First-principles data

crystal; symmetry; system; method; remark; on-current of the n-type transistor [μA/μm]
Ga2AsTe; P-3m1; carriers: electrons, level: amset-hse06, length: 16, thickness: 5, oxide: 1, gates: 2, supply: 0.7, off: -8; DEVSIM, from AMSET on HSE06's bands; with a gap too narrow to bar tunnelling; 1070
zinc-blende GaAs; F-43m; carriers: electrons, level: amset-hse06, length: 16, thickness: 5, oxide: 1, gates: 2, supply: 0.7, off: -8; DEVSIM, from AMSET on HSE06's bands; -; 1471
Mg2In4Ge2AsP7; Cm; carriers: electrons, level: amset, length: 16, thickness: 5, oxide: 1, gates: 2, supply: 0.7, off: -8; DEVSIM, from AMSET on r2SCAN's bands; -; 1383